the reaction Ru(CH2CHCHCH2)(PhEt)* → Ru(CH2CHCHCH)(PhEt)* + H* on Ru(0001) precovered with 7.5 CO per nm², 1.59 nm² cell, PhEt: ethylbenzene by RPBE//rev-vdW-DF2 → energy of the transition state relative to the gas-phase reactant 3.44 eV
conversion of surface-bound CH3OH to surface-bound CH3O and one H adatom on Mo(110) with acac preadsorbed at an areal density of 2.3 nm⁻², 1.75 nm² cell, acac: acetylacetonate by rev-vdW-DF2 (remark: this method missed its lab check on clean surfaces' barriers; the layer has a lower arrangement that the search missed; the barrier may be too high, as the path starts above the reactants' lowest state; any barrier to entering the layer is left out) → energy of the transition state relative to the gas-phase reactant -0.30 eV